At the r²SCAN+rVV10 level, a F interstitial in BiSbTe3 (P2/m, #10) (ordered alloy) shows a fluorine Bader net charge at a total defect charge of +1 of -0.79 e and a fluorine Bader net charge at a total defect charge of -1 of -0.83 e.